At the r²SCAN with HSE06 band edges level, Ti₃Ga on Ge (100) (remark: this method failed its lab check) shows a barrier height ΦBn of 0.46 eV and a barrier height ΦBp of 0.19 eV. At the r²SCAN+rVV10 level, a film of Cr₂AlC (0001) [P6₃/mmc] on As₂Te₃ (001) [C2/m] shows a shortest distance across the interface of 2.33 Å and an interface dipole of 0.64 eV. According to r²SCAN+rVV10 with HSE06 band edges, P63/mmc Cr2AlC(0001) on P-3m1 Sm2O2S(0001) (remark: this method failed a lab check: a barrier's change between two metals on one substrate; 4f levels left out) has a barrier height ΦBn of 0.85 eV and a barrier height ΦBp of 3.08 eV. At the r²SCAN with HSE06 band edges level, Zr on GaAs (100) (remark: this method failed a lab check: a barrier's change between two contacts on one III–V crystal; this method failed a lab check: a barrier's change between two nitrides or other such compounds on Si or Ge) shows a barrier height ΦBn of 0.02 eV and a barrier height ΦBp of 1.20 eV. As measured, Zr on GaAs has a Schottky barrier for electrons of 0.77 eV (film, 1e+16 carriers per cm³, MOCVD-grown GaAs, metal deposited in UHV, I-V). According to r²SCAN, Te in place of Si at the interface of NiSi2(001) on Si(001) (1.69×10¹⁴ per cm²) (remark: a lone dopant may differ; an idealized interface; this method failed its lab check) has an energy with respect to the main interfacial site when replacing Si in the silicon interior of 0.09 eV, a relative energy (Si site in the 7th atomic layer of Si vs. main interface site) of 0.06 eV, an energy for Si-site substitution in the third atomic layer of Si with respect to the main interfacial site of 0.03 eV, a solute energy relative to the main interface site (Si site, second atomic layer on the Si side) of 0.02 eV, an energy with respect to the main interfacial site when replacing Si in the first atomic layer of silicon of 0.19 eV and an energy of the dopant on an interfacial Si site with respect to the main interface site of 0.00 eV. At the r²SCAN+rVV10 with HSE06 band edges level, Na₂S₅ (110) [Pnma] with a CoAl (110) [Pm3̄m] overlayer (remark: this method failed a lab check: a barrier's change between two metals on one substrate) shows a barrier height ΦBn of 1.39 eV and a barrier height ΦBp of 1.39 eV. At the r²SCAN level, NiSi on Ge(110) shows an interface energy per unit area of 1.06 J m⁻². At the r²SCAN+rVV10 level, a film of Gd₃NbO₇ (100) [Cmcm] on Sc₂S₃ (001) [Fddd] shows a work of separation (WoS) of 2.33 J m⁻² and a shortest distance across the interface of 2.01 Å. According to HSE06, O interstitial at the NiSi₀.₅Ge₀.₅(101̄)/Si₀.₅Ge₀.₅(111) interface (1.88×10¹⁴ per cm²) (remark: another sort of site lies lower; an idealized interface; the same calculation in r2SCAN failed its lab check) has an impurity segregation energy (interface minus bulk Si₀.₅Ge₀.₅) of -0.55 eV, an impurity segregation energy (interface minus bulk NiSi₀.₅Ge₀.₅) of -3.52 eV, a dopant energy in bulk NiSi₀.₅Ge₀.₅ relative to bulk Si₀.₅Ge₀.₅ of 2.97 eV and a ΔΦBn (doped − undoped) of -0.01 eV. According to r²SCAN+rVV10, a film of Ag (100) [Fm3̄m] on CdSe (100) [F4̄3m] has a shortest distance across the interface of 2.74 Å and an interface dipole of -0.11 eV. At the r²SCAN level, a-Al₂O₃ covered by Co₃Nb (remark: a learned potential made the glass) shows a work function Φ of the detached electrode of 4.202 eV and an unrelaxed work of adhesion of 1.850 J m⁻². At the r²SCAN with HSE06 band edges level, ZrOs on Ga₂AsP (001) (remark: this method failed its lab check) shows a barrier height ΦBn of 0.91 eV and a barrier height ΦBp of 0.90 eV. According to HSE06 + SOC, Zn0.3125Mg0.6875S/Ge on GaAs(110) (remark: this method failed a lab check: barrier for electrons) has a conduction-band edge of Ge above that of Zn₀.₃₁₂₅Mg₀.₆₈₇₅S of -0.319 eV. At the r²SCAN+rVV10 level, P213 RhSi(110) on Pa-3 PtAs2(110) shows a shortest distance across the interface of 2.26 Å and an interface dipole of 0.36 eV. At the r²SCAN+rVV10 level, a film of AuZn (110) [Pm3̄m] on HfSe₃ (001) [P2₁/m] (remark: this method failed a lab check: work of separation) shows a work of separation (WoS) of 0.71 J m⁻². At the r²SCAN+rVV10 with HSE06 band edges level, an InSe (0001) [P6₃/mmc]/AlGaAs₂ (100) [P4̄m2] [zincblende (110)] heterostructure shows a valence-band edge of InSe above that of AlGaAs₂ of -0.26 eV and a conduction-band edge of InSe above that of AlGaAs₂ of -0.89 eV. According to r²SCAN+rVV10, the interface between W (110) and Sr-ended orthorhombic perovskite-structured SrZrO₃ (101) (remark: this method failed a lab check: a work of adhesion's change between two substrates) has an interfacial cleavage energy of 1.21 J m⁻², a W_adh (upper limit 2 × metal surface energy) of 1.21 J m⁻² and a contact angle of 134 deg. At the r²SCAN+rVV10 level, the interface between CuPd (110) and MoN-ended δ-MoN-structured MoN (112̄0) shows an interfacial cleavage energy of 3.19 J m⁻², a W_adh (upper limit 2 × metal surface energy) of 3.19 J m⁻², a contact angle of 51 deg and a vertical distance across the interface of 2.11 Å. According to r²SCAN, amorphous Hf0.6Si0.4O2 on GaAs (remark: a learned potential made the glass; this method failed its lab check) has a density of the dielectric of 5.675 g/cm3 and an ε∞ of the gate dielectric of 3.046. At the r²SCAN+rVV10 level, I4/mmm Y2BiO2(001) on R-3m MgB9N(0001) (remark: this method failed a lab check: work of separation) shows a work of separation (WoS) of 1.93 J m⁻². At the r²SCAN+rVV10 with HSE06 band edges level, TiO₂ (112) [I4₁/amd] with a Ti₃AlC₂ (0001) [P6₃/mmc] overlayer (remark: this method failed a lab check: a barrier's change between two metals on one substrate) shows a barrier height ΦBn of 0.17 eV and a barrier height ΦBp of 3.42 eV. According to r²SCAN, YGa₆ on InGaP₂ (001) has an interface energy per unit area of -0.67 J m⁻². At the r²SCAN with hybrid band edges level, an a-Hf₀.₉Si₀.₁O₁.₇₁N₀.₁₉/GaN gate stack (remark: a learned potential made the glass; this method failed a lab check: barrier for electrons) shows a conduction band offset (Hf₀.₉Si₀.₁O₁.₇₁N₀.₁₉ relative to GaN) of 1.833 eV. According to r²SCAN+rVV10, a film of PtSe₂ (0001) [P3̄m1] on BaO (100) [Fm3̄m] has a shortest distance across the interface of 3.42 Å and an interface dipole of 1.70 eV.